Simulation summary

According to PBE0-D3(BJ), gaseous AgCl has a d(Ag-Cl), centre to ligand of 2.289 Å, an IAO atomic charge at the Ag center of 0.62 e and a Q_Bader of the central Ag of 0.56 e.